Simulation summary

Compound; Symmetry; Case; Theory; Remark; Result
2H-molybdenum(IV) sulfide; -; point defect Hf_Mo; DD-RSH-CAM; -; "minimum Hf–S interatomic distance in charge state 0 2.47 Å; hafnium displacement from the lattice site in the 0 charge state 0.01 Å; minimum Hf–S interatomic distance in charge state -1 2.47 Å; hafnium displacement from the lattice site in the -1 charge state 0.01 Å; minimum Hf–S interatomic distance in charge state -2 2.48 Å; hafnium displacement from the lattice site in the -2 charge state 0.00 Å"
gas-phase dissociation Sb(vinyl)2 → Sb(vinyl) + C2H3; -; -; ωB97M-V//ωB97X-D3(BJ); not checked against measurements; dissociation energy at 0 K 2.72 eV
zinc-blende indium(III) phosphide; F4̄3m, #216; point defect Alᵢ, in the most stable geometry along its diffusion pathway; PBEsol; the same calculation in r2SCAN missed its lab check; "defect relaxation volume in charge state +3 at E_F = E_VBM 24.5 Å³; ΔV_rel (q = +3, E_F = E_C) 63.1 Å³"
the Σ83 (992)[1-10] symmetric tilt grain boundary in bcc Ta; -; -; r2SCAN; may depend on the cell's size; minimum Ta–Ta separation 2.57 Å
CH₃CCHC(CH₂)O adsorbed on CoSi(100) exposing both Co and Si atoms; -; -; r²SCAN+rVV10//rev-vdW-DF2; "the same calculation in rev-vdW-DF2 missed its lab check; the slab's lower magnetic state isn't used"; energy of formation from CH₄(g), H₂O(g) and H₂(g) 5.01 eV
a-Ta₂O₅ slab with 4.7 surface OH per nm²; -; reaction O-H* + HfCp2Me2 → O-Hf(C5H5)Me2* + CpH (HfCp2Me2 = bis(cyclopentadienyl)dimethylhafnium), simulation cell cross-section 1.27 nm²; rev-vdW-DF2//r²SCAN+rVV10; "r2SCAN+rVV10 missed its lab check on barriers; one patch of a glass that a learned potential made; the slab has a lower form"; "reaction barrier from the adsorbed state 1.33 eV; energy of the transition state with respect to the separated reactants 0.18 eV"
gaseous OsOF3; -; name: trifluorooxoosmium; ωB97X-D3(BJ); -; "interatomic distance d(Os-O) 1.645 Å; Os(center)–F(ligand) distance 1.849 Å; smallest F–Os–F bond angle 84 °; θ_max(F–Os–F) 158 °; smallest F–Os–O bond angle 99 °; maximum F-Os-O angle 154 °"
Y-doped tetragonal (P42/nmc) Hf₀.₅Zr₀.₅O₂ with Y on 6.25% of cation sites and compensating vacancies on 1.56% of O sites; -; in-plane lattice fixed to the polar phase's (001) plane at +3% biaxial strain, most stable orientation of this phase, one Hf₁₅Zr₁₅Y₂O₆₃ special quasirandom structure; PBEsol; "the same calculation in r2SCAN+rVV10 missed its lab check; the tetragonal cell is distorted, and is tetragonal only on average"; "mean strain-clamped static permittivity, electronic plus ionic 34.0; ε_⊥ at constant strain (4-fold axis in-plane) 31.8; lowest principal static dielectric constant at constant strain 19.4; intermediate principal value of the clamped static dielectric tensor 29.3; largest eigenvalue of the static dielectric tensor at fixed strain 53.3"
CO₂ adsorbate on Ni-terminated δ-Ni₂Si(100) (lattice axes b < a < c); -; -; RPBE//rev-vdW-DF2; the same calculation in rev-vdW-DF2 missed its lab check; "adsorption energy (negative values indicate binding) 0.21 eV; energy of formation from H₂O(g), CH₄(g) and H₂(g) 2.23 eV"
amorphous In-Ga-Zn oxide (In:Ga:Zn = 4:2:3); -; "Ga atom (neighbours O at 1.82, 1.91 and 1.95 Å; H at 1.57 Å; nearest metal Zn at 2.97 Å; 1.57 Å from the defect) at an O vacancy holding one H (charge -1; as H on metal; the missing O was bonded to 1 In, 1 Ga and 1 Zn; nearest metals Zn at 1.8 Å, In at 1.8 Å, In at 2.8 Å, In at 2.9 Å and Ga at 3.1 Å)"; LAK on r²SCAN geometries; "such values missed their lab check; a learned potential made the glass; metals trap two of the electrons, and in HSE06 such forms are almost never as stable as charge +1"; "⁷¹Ga quadrupole coupling constant (C_Q) -24.6 MHz; quadrupolar asymmetry 0.81"
monoclinic HfO2; P21/c; Si on Hf's site, charge 0, C1 symmetry, local vibrational mode: the 2nd highest of 2, mainly a stretch of O-Si; RPBE at r²SCAN's lattice; "its lab check passed, but had no case like this; may lie within the host's longitudinal optical band"; harmonic vibrational frequency 822 cm^-1
O interstitial defect in amorphous Ga₂O₃; -; at a site where it relaxes in charge state 0 to a peroxide ion, with O–Ga bonds of 1.92 and 2.08 Å on one O and 1.89 and 2.10 Å on the other; DD-PBE0; "a learned potential made the glass; not checked against measurements, and a related check on crystals missed; one site in one model; includes a lasting rearrangement of the glass"; "(2−/0) CTL below the CBM 2.21 eV; (2−/0) CTL above the VBM 2.77 eV"
the gas-phase dissociative ionization e⁻ + CBrI → CI⁺ + Br + 2 e⁻; -; -; r²SCAN-D4//ωB97X-D3(BJ); -; thermodynamic threshold energy at 0 K 11.52 eV
a-SiCN:H with 21 at.% H (modeled as Si₄₆N₃₂C₂₆H₂₈); -; reaction Si-C + HF → Si-F + H-C of one molecule with one Si-C bond, attack at Si bearing 1 N and 3 C, at one 1.96 Å bond selected for a low-energy TS, leaving C attached to 4 Si with its other bonds at 85°, 110° and 132° to this one; r²SCAN on r²SCAN+rVV10 geometries; "the same calculation in r2SCAN+rVV10 missed its lab check on reaction energies; the glass is a bond-switching model; this glass's gap and easiest reactions may be those of defects"; reaction energy ΔE referenced to the isolated molecule and the bare glass, negative if favorable -0.83 eV
a single Cr adatom on bare TiN(111), ending in Ti; -; -; transition-state theory on RPBE with rev-vdW-DF2's prefactor; "the same calculation in r2SCAN+rVV10 missed its lab check on barriers; the program warned about an electronic state; the slab's magnetism may be an artefact"; "single-path hopping rate in the most favourable direction at 25 °C 4.1e+10 s⁻¹; single-path hopping rate in the most favourable direction at 100 °C 9e+10 s⁻¹"
Si-doped stepped Mo(321) (one dopant atom on the Mo site 2.3 Å below the surface); -; -; BEEF-vdW on rescaled rev-vdW-DF2 geometries; the same calculation in rev-vdW-DF2 missed its lab check on pure metals; "formation energy of substitutional Si on the Mo site (referenced to the elemental solids) -0.38 eV; segregation energy ΔE_seg referenced to a like site 4.0 Å beneath the surface (negative values favour this site) -0.01 eV"
the reaction NO* → N* + O* on Al-terminated θ-CuAl2(001); -; -; rev-vdW-DF2; "the saddle has no imaginary mode on a rigid slab; the surface itself rearranges"; "TS N···O distance (bond cleavage) 1.61 Å; net Bader charge of the adsorbate at the transition state -2.59 e; ΔZPE‡ (forward) -0.04 eV"
non-crystalline InGaZnO₄; -; "O atom (bonded to 2 In and 2 Zn; 2.69 Å from the defect) at an O vacancy (charge +2; the missing O was bonded to 1 In and 2 Ga; nearest metals Ga at 1.9 Å, Ga at 2.2 Å, In at 2.3 Å, Zn at 2.8 Å and Zn at 2.9 Å)"; HSE06 on r²SCAN geometries; "such values missed their lab check; a learned potential made the glass"; C_Q (e²qQ/h) of ¹⁷O -3.13 MHz
GaN(0001) with every outermost Ga singly capped (OH:H₂O = 3:1), following OH → Br ligand exchange at 5.7 nm⁻²; -; reaction OH(surface) + 1/2 Br2(g) → Br(surface) + 1/2 O2(g) + 1/2 H2(g), 1.05 nm^2 surface supercell; RPBE//r²SCAN+rVV10; "not checked against measurements; a rebuilt layer, which a real surface needn't reach; the polar slab has an unscreened field; the starting surface has a lower form"; average reaction energy from zero to this coverage 1.49 eV
Ru(0001) (clean surface); -; "reaction Ru(EtCp)2 → C14H17Ru* + H* (by C-H scission; Ru(EtCp)2 = bis(ethylcyclopentadienyl)ruthenium) at a full inhibitor layer of 1,2-ethanedithiol (bound by ethanedithiol → C2H5S2* + ½ H2; 3.2 per nm²), less one molecule per cell,, simulation cell cross-section 1.57 nm²"; r²SCAN+rVV10; -; "net Bader charge of the reacting Ru atom at the TS 0.08 e; net Bader charge of the reacting C atom at the TS -0.23 e; net Bader charge of the reacting H atom at the TS 0.00 e"
Ge–H bond-breaking reaction between the H₂F₃⁻ anion and the Ge model cluster GeH(GeH₃)₂-H with water as solvent; -; direct reaction in 1 M etchant without forming an adduct, 3 extra explicit solvent waters; ωB97M-V/C-PCM//B3LYP-D4; "this method missed its lab check; ωB97M-V's barriers for Ge and SiGe are far above those from measured etch rates"; "free energy of activation ΔG_act (25 °C, max. rise from reactants or any prior minimum) 142.8 kJ/mol; per-bond log10 TST rate (rate in s⁻¹) for 1 M etchant at T = 25 °C -12.2"
polar orthorhombic (Pca21) Hf0.5Zr0.5O2 with Sc on 12.5% of the cation sites and compensating vacancies on 3.12% of the O sites; -; stress-free, one quasi-random Hf14Zr14Sc4O62 cell, uniform polarization reversal with oxygen crossing the cation planes, through Pbcm; r2SCAN; not checked against measurements; "energy barrier for polarization reversal 185.8 meV per formula unit; total energy change on polarization reversal with the dopant configuration frozen 14.5 meV per formula unit; spontaneous polarisation along c, taken as half the switched charge 73.5 μC/cm2"
amorphous In-Ga-Zn oxide (In:Ga:Zn = 1:3:2); -; "O atom (bonded to 2 Ga and 1 Zn; 3.16 Å from the defect) at an O vacancy (charge +2; the missing O was bonded to 2 Ga and 1 Zn; nearest metals Ga at 2.3 Å, Zn at 2.7 Å, Ga at 3.2 Å, Ga at 3.4 Å and Zn at 3.5 Å)"; LAK on r²SCAN geometries; "such values missed their lab check; a learned potential made the glass"; C_Q (e²qQ/h) of ¹⁷O 5.17 MHz
amorphous In-Ga oxide (In:Ga = 1:5); -; Ga atom (bonded to 4 O at 1.82 to 1.88 Å) (the 3rd highest in coupling of 3 such), defect-free, quenched sample 1; r²SCAN with semicore states; "such values missed their lab check; a learned potential made the glass"; ⁷¹Ga quadrupole coupling constant (C_Q) -22.0 MHz
SiCl₄ adsorbed on the Si-terminated HfSi(210) surface (b < c < a); -; -; RPBE//rev-vdW-DF2; the same calculation in rev-vdW-DF2 missed its lab check; "adsorption energy (negative values indicate binding) 0.19 eV; energy of formation from HCl(g), SiH₄(g) and H₂(g) -2.56 eV"
the gas-phase ligand exchange Zn(CH3)2 + SiH3N(CH3)2 → Zn(N(CH3)2)(CH3) + SiH3CH3; -; -; ωB97M-V//ωB97X-D3(BJ); not checked against measurements; "298 K reaction enthalpy 23.8 kJ/mol; ΔG of reaction at 100 °C and 1 bar 23.7 kJ/mol; ΔG of reaction at 200 °C and 1 bar 23.9 kJ/mol; ΔG of reaction at 300 °C and 1 bar 24.2 kJ/mol; ΔG of reaction at 400 °C and 1 bar 24.5 kJ/mol"
gas-phase reaction Ti(nPr)4 → TiH(nPr)3 + propene; -; -; r²SCAN-D4//ωB97M-V; "not checked against measurements; the saddle lies below the separated products"; single-step enthalpy barrier at 298 K 112.3 kJ/mol
silicon-I; -; point defect Zrᵢ, charge +1, spin 3/2, about Td symmetry, nucleus: Si with 4 Si at 2.34 to 2.36 Å, 4.54 Å from the atom with the most spin, mean of 12 alike; DD-PBE0 on HSE06 geometries; the isotropic part lacks core polarization; "²⁹Si isotropic hf coupling (A_xx + A_yy + A_zz)/3 -5.00 MHz; ²⁹Si anisotropic hyperfine parameter b (with A∥ = a + 2b) -0.09 MHz"
one excess Tl atom in methyl-terminated silicate glass (SiCOH) having 2 methyl groups per 3 Si atoms; -; q = +1, cell-to-cell mean; HSE06 on r²SCAN geometries; "not checked against measurements; the glass is a bond-switching model"; barrier for 10 Å migration out of its deepest site 0.78 eV
divanadium nitride (V₂N); P3̄1m, #162; solute Al atoms, element-rich limits at μ_i = μ_i(pure element) or where a vacancy formation energy reaches zero, other compounds neglected; PBEsol on r²SCAN geometries; the same calculation in r2SCAN missed its lab check; "activation energy for V-vacancy-mediated diffusion at equilibrium under V-rich conditions, referenced to the most stable site 5.58 eV; activation energy for V-vacancy-mediated diffusion at equilibrium under N-rich conditions, referenced to the most stable site 3.89 eV"
NbO + H⁻ channel of DEA to gaseous Nb(O)H; -; -; CCSD(T)//ωB97X-D3(BJ); "not checked against measurements; some of this molecule's thresholds have a large triples correction"; thermodynamic threshold energy at 0 K 1.98 eV
fcc Ir; Fm-3m; Ti migration by the vacancy mechanism, path: the lowest for long-range travel, on Ir's site, paired with a vacancy of Ir; PBEsol; -; migration energy 2.75 eV